Calculated properties

When rhombohedral Mg3Ni2In2 (R-3m) is calculated with PBEsol, the ΔH_f is -0.2 eV atom⁻¹.

We ran SevenNet-0 (machine-learned potential) on orthorhombic Ba2SrY3Ag3In3 (Imm2) and found that its ΔH_f is -0.3 eV atom⁻¹.

When α-NbPt3 is calculated with SOGGA, the ΔH_f is -0.7 eV atom⁻¹.

We ran PBEsol on tetragonal Hf3SnO8 (P-4m2) and found that its ΔH_f is -3.1 eV atom⁻¹.

We ran HSE06 on tetragonal AgCuAl2Te4 (I-4) (remark: doubtful: it includes the strain energy of another functional's geometry) and found that its ΔH_f is -0.5 eV atom⁻¹.

We ran PET-OMat-S (machine-learned potential) on cubic LaZn2In (Fm-3m) and found that its ΔH_f is -0.4 eV atom⁻¹.

When tetragonal Sr6CSeCl6 (P4/mmm) is calculated with WC, the ΔH_f is -2.0 eV atom⁻¹.

When tetragonal PbCd2SeTe2 (I4/mmm) is calculated with MACE-MPA-0 (machine-learned potential), the ΔH_f is -0.4 eV atom⁻¹.

We ran N12 on tetragonal Ni2Si3 (P-4c2) (remark: doubtful: it includes the strain energy of another functional's geometry) and found that its ΔH_f is -0.4 eV atom⁻¹.

When orthorhombic Fe5PtPdNi (Amm2) is calculated with r²SCAN (remark: doubtful: it includes the strain energy of another functional's geometry), the ΔH_f is -0.1 eV atom⁻¹.

We ran PBEsol on trigonal PbTa5C3Ge3 (P3m1) and found that its ΔH_f is 0.2 eV atom⁻¹.

When TaHfW4 (C2/m) is calculated with PBEsol, the ΔH_f is 0.0 eV atom⁻¹.

We ran LDA on monoclinic Si2H7NS (Cc) (remark: doubtful: it includes the strain energy of another functional's geometry) and found that its ΔH_f is -0.3 eV atom⁻¹.

We ran vdW-DF-cx on tetragonal Ta12Os3Ir (I4/mmm) (remark: doubtful: it includes the strain energy of another functional's geometry) and found that its ΔH_f is -0.3 eV atom⁻¹.

When hexagonal MoCoGaC (P63mc) is calculated with LDA (remark: doubtful: it includes the strain energy of another functional's geometry), the ΔH_f is -0.2 eV atom⁻¹.

When hexagonal RbKNaP (P63mc) is calculated with SevenNet-l3i5 (machine-learned potential), the ΔH_f is -0.3 eV atom⁻¹.